- Cu_3 on NH-terminated TiN(111), NH filling every site of the next N layer, most stable horizontal arrangement: r2SCAN+rVV10 (remark: an idealized termination) shortest Cu-Cu bond length in the cluster 2.51 angstrom, shortest interatomic distance to N in the surface 1.92 angstrom, sum of the Bader charges of the cluster atoms 1.46 e, metal–support adhesion energy of the whole cluster, with the free cluster held in its adsorbed shape (positive if bound) 2.74 eV